First-principles data

Compound & Case & Functional & Remark & ¹¹⁵In quadrupolar coupling constant C_Q [MHz] & Quadrupolar asymmetry \\
\hline
low-density amorphous InGaZnO4 (4.75 g/cm³) & In atom (neighbours O at 1.99, 2.05, 2.09 and 2.11 Å; nearest metal In at 3.21 Å; 3.85 Å from the defect) at interstitial H (charge +1; as a hydroxyl; nearest metals Ga at 2.4 Å, In at 2.7 Å, Ga at 3.3 Å, Zn at 3.5 Å and Ga at 3.7 Å) & HSE06 on r2SCAN geometries & such values missed their lab check, which had only other elements; a learned potential made the glass & -339 & 0.70 \\